DFT results

SbAsN2O2 (P1)
functional: optB86b-vdW
energy of mixing from SbNO and AsNO in the Cc structure: -9.812 meV/atom